Cl at the Σ7 symmetric tilt GB with (321) boundary plane and [1̄11] rotation axis in fcc Cu (one solute per 0.96 nm² of boundary area) was studied in DFT (PBEsol) (remark: the same calculation in r2SCAN missed its lab check), where its segregation energy at the most stable site, relative to a substitutional site in bulk Cu (negative = favorable segregation) equals -0.93 eV.
Al(Me-amd)Cl₂(a) → AlCl₂(a) + Me-amd(a) over IrAl(110) with Al/Ir termination (Me-amd: N,N'-dimethylacetamidinate) was studied in harmonic transition-state theory on optB88-vdW//rev-vdW-DF2 (remark: the same calculation in rev-vdW-DF2 missed its lab check on barriers; a lower minimum than the products' lies just after the saddle), where its log10 of the backward rate constant in site⁻¹ s⁻¹ at 300 °C and unit coverages equals 13.1.
An In atom (bonded to 5 O; to 6 O without the defect; 2.47 Å from the defect) at an O vacancy holding two H (charge +2; as one H on metal and a hydroxyl; the missing O was bonded to 3 In; nearest metals In at 2.1 Å, In at 2.5 Å, Zn at 2.8 Å, In at 2.9 Å and Zn at 3.4 Å) in amorphous oxide with a metal composition of In:Ga:Zn = 4:2:3 was studied in r2SCAN meta-GGA (remark: such values missed their lab check, which had only other elements; a learned potential made the glass), where its ¹¹⁵In quadrupolar coupling constant C_Q equals 272 MHz and its quadrupolar asymmetry equals 0.57.
the decomposition of surface-bound IrF₂ to surface-bound IrF and fluorine adatom on Ir(211) was studied in r2SCAN+rVV10//rev-vdW-DF2 (remark: the same calculation in rev-vdW-DF2 missed its lab check; no saddle was found on the path), where its forward barrier on the proposed reaction coordinate, measured from the adsorbed reactant equals 0.19 eV.
A surface Ru atom (bonded to 9 Ru, and to 2 C of the adsorbate; 0.1 Å above the adsorbate-free surface's top heavy atom) beside the adsorbed product of the step Cu(acac)2 → Cu(acac)* + acac* on bare Ru(0001) surface (coverage = 0.99/nm2) was studied in RPBE ΔSCF on r2SCAN+rVV10 geometries (remark: its lab check passed, but had no case like this; the product may have lower forms), where its ruthenium 3d5/2 electron binding energy below the Fermi level after calibration against a single experimental peak equals 279.73 eV and its ΔEB(Ru 3d5/2) relative to the substrate line equals -0.27 eV.
Within r2SCAN ΔSCF on r2SCAN+rVV10 geometries, a surface Hf atom (bonded to 6 O, and to O of the adsorbate; 1.9 Å below the adsorbate-free surface's top heavy atom; one of 2 alike) beside intact adsorbed MeSO3H on hydroxylated (1̄11) surface of monoclinic HfO₂ with 2.3 terminal and 2.3 bridging OH groups per nm² (coverage = 0.76/nm2) (remark: its lab check passed, but had no case like this; its calibration, in a metal, may not carry over; at best metastable, as a reacted form is lower; less sure for a transition metal in a compound) is found to have a BE(Hf 4f7/2) relative to E_vac of the surface prior to adsorption (single-line experimental calibration) of 21.55 eV.
KCu₄Sb₂ (space group No. 166) (at the r2SCAN equilibrium geometry) was studied in PBEsol + Boltzmann transport with a constant mean free path (remark: the same calculation in r2SCAN missed its lab check; the mean Hall coefficient's sign depends on the scattering that is assumed; so anisotropic that a polycrystal's value can lie far from the mean; numerically unsure, as it hardly conducts in one direction), where its low-field ordinary Hall constant at 295 K for a field applied along the a direction (positive if hole-like) equals 20.9 ×10⁻¹⁰ m³/C, its weak-field ordinary Hall constant at 295 K for a c-axis field (positive if hole-like) equals 4.99 ×10⁻¹⁰ m³/C and its 295 K ordinary Hall coeff. (low field, avg. over directions, − for electrons, + for holes) equals 15.6 ×10⁻¹⁰ m³/C.
A Zn atom (bonded to 4 O; 3.79 Å from the defect) at an O vacancy holding one H (charge +1; as H on metal; the missing O was bonded to 2 Ga and 1 Zn; nearest metals Ga at 1.8 Å, Zn at 1.8 Å, Ga at 2.9 Å, Zn at 3.8 Å and Ga at 3.9 Å) in InGaZnO₄ with an amorphous structure was studied in HSE06 on r2SCAN geometries (remark: such values missed their lab check; a learned potential made the glass), where its zinc-67 quadrupolar coupling C_Q equals -31.4 MHz.
Mo adatom on pristine freestanding monolayer h-BN was studied in r2SCAN+rVV10 (remark: not checked against measurements; assumes that the spin changes freely), where its energy barrier for passing through the monolayer from the landing site equals 5.81 eV.
Within RPBE//PBE0-D3(BJ), the gas-phase reaction TaCp(CO)4 → TaCp(CO)3 + CO (remark: not checked against measurements; a ground state's spin is unsure) is found to have a ΔHr(T = 298 K) of 192.2 kJ/mol.
Within r2SCAN+rVV10//rev-vdW-DF2, splitting of chemisorbed SiH₃F into adsorbed SiH₃ and a fluorine adatom on Si-terminated NbSi₂(101̄2) (remark: not checked against measurements) is found to have a reaction energy with each species adsorbed separately of -0.14 eV.
One H2 molecule in amorphous-phase Al₂O₃ (lowest-energy site in one cell, centered 2.56 Å from the nearest atom of the pristine glass, shortest contact H–O 2.28 Å) was studied in PBE0-D3(BJ) on r2SCAN+rVV10 geometries (remark: not checked against measurements; a learned potential made the glass), where its solution energy (relative to the free gas, negative if bound) equals 0.03 eV.